DFT results

Crystal  Space group  System  Functional  Remark  Result
4H-carborundum  No. 186  Al–O defect pair (Al_Si–O_i), minimum-energy configuration at every charge state  DD-r2SCAN  not checked against measurements  relaxation volume for q = -1, E_F at the VBM 13.8 Å³; defect relaxation volume in charge state -1 at E_F = E_CBM 13.3 Å³; linear strain dependence of the formation energy under in-plane biaxial tension on (001), defect charge -1, Fermi level pinned at the valence band edge -450 meV/%; strain derivative of the defect formation energy for uniaxial stress along [100] (tensile strain positive), charge state -1, E_F at the VBM, minimum over defect orientations -251 meV/%; formation energy change per unit tensile strain under [100] uniaxial stress, highest value over orientations, q = -1, E_F at the valence band maximum -36 meV/%
W2C  P-31m  interstitial N, another low site, N next to 6 W and 1 C, host C displaced off the lattice sites, 2.02 Å from the nearest ideal W site  r²SCAN  rough, from a coarse k-mesh  relaxation volume 4.0 Å³
iridium monosilicide  No. 62  Ar_i diffusion, kick-out path (Ar onto the Si site, Si ejected), highest saddle in the [010] direction, Ar bonded to 3 Ir and 4 Si, with off-lattice host Si  r²SCAN  rough, from a coarse k-mesh  relaxation volume 23.4 Å³
zincblende gallium(III) antimonide  No. 216  Cu substituting for Ga (Cu_Ga), minimum-energy configuration at every charge state  r²SCAN  not checked against measurements  relaxation volume for q = -2, E_F at the VBM -8.5 Å³; defect relaxation volume in charge state -2 at E_F = E_CBM -53.7 Å³; linear strain dependence of the formation energy under in-plane biaxial tension on (001), defect charge -2, Fermi level pinned at the valence band edge 32 meV/%; strain sensitivity of the charged-state formation energy at the VBM, q = -2, uniaxial tensile stress along [110], signed per unit tensile strain 16 meV/%